Computed values

nickel monosilicide(001) surface [Pmmn], 9.4 Å film | DFT-LDA | density of states within about 0.2 eV of the Fermi energy: 0.463 states/eV per atom
Sn$_2$CGe [R3m] | DFT-LDA | density of states within about 0.2 eV of the Fermi energy: 0.145 states/eV per atom | G$_{VRH}$: 42.13 GPa | Hill Young's modulus E$_H$: 107.2 GPa | elastic stiffness coefficient c$_{11}$: 128.0 GPa | elastic stiffness coefficient c$_{12}$: 49.97 GPa | elastic stiffness coefficient c$_{13}$: 43.41 GPa
elemental tantalum(001) surface [Im$\bar{3}$m], 13.3 Å film | DFT (PBEsol) | density of states within about 0.2 eV of the Fermi energy: 0.986 states/eV per atom
ZrN [P63/mmc], (10-10) surface, 8.3 Å film | DFT (PBEsol) | density of states within about 0.2 eV of the Fermi energy: 0.367 states/eV per atom
HfWN$_2$ [P$\bar{3}$m1] | DFT (PBE) | density of states within about 0.2 eV of the Fermi energy: 0.220 states/eV per atom | mean magnitude of the group velocity on the Fermi surface: 4.127 10⁵ m/s
dimolybdenum nitride [R$\bar{3}$m] | RPBE | density of states within about 0.2 eV of the Fermi energy: 0.564 states/eV per atom | mean magnitude of the group velocity on the Fermi surface: 4.096 10⁵ m/s
InSbTe$_3$ [R3m] | PBE+D4 (remark: doubtful) | density of states within about 0.2 eV of the Fermi energy: 0.179 states/eV per atom
AgCu [C2/m] | DFT (r2SCAN) | density of states within about 0.2 eV of the Fermi energy: 0.281 states/eV per atom | mean magnitude of the group velocity on the Fermi surface: 10.44 10⁵ m/s
TaWO$_4$, (100) slab, about 10 Å thick ({110} on the underlying tetragonal axes), with S for the outermost O | DFT (PBE) | density of states within about 0.2 eV of the Fermi energy: 0.448 states/eV per atom
fct PtFe(110) surface, 3.8 Å film | AM05 | density of states within about 0.2 eV of the Fermi energy: 0.980 states/eV per atom | spin polarization P close to the Fermi level: -58.66 % | highest spin moment of any atom: 3.164 μ_B
Li$_2$Mg(100) surface [Cmcm], 9.8 Å film | PBE+D3(BJ) | density of states within about 0.2 eV of the Fermi energy: 0.497 states/eV per atom
half-Heusler YAuPb | DFT (PBE) | density of states within about 0.2 eV of the Fermi energy: 0.073 states/eV per atom